r²SCAN+rVV10 gives a free-standing (010) nanosheet of β-Ga₂O₃ (C2/m) containing 10 layers of cations (Miller indices based on a 12.2 × 3.0 × 5.8 Å unit cell, replacement of 3 O with 2 N, 2 such per 69 Å² cell on each surface) (remark: not checked against measurements; it may have no barrier to the lower form; only metastable) a mean Bader charge of the cations in cation layer 7 from the higher-vacuum-level face of 1.96 e, a mean Bader charge of the cations in cation layer 8 from the higher-vacuum-level face of 1.89 e, a mean Bader charge of the cations in cation layer 9 from the higher-vacuum-level face of 1.81 e and a mean Bader charge of the cations in cation layer 10 from the higher-vacuum-level face of 1.71 e.

r²SCAN+rVV10 gives a free-standing (110) film of 8 cation layers cut from tetragonal (P42/nmc) HfO2 (indexed on a 3.6 × 3.6 × 5.2 Å cell, in-plane lattice relaxed, with areas as cut, bare) (remark: not checked against measurements) a mean Bader charge of the cations in cation layer 7 from the higher-vacuum-level face of 2.66 e and a mean Bader charge of the cations in cation layer 8 from the higher-vacuum-level face of 2.58 e.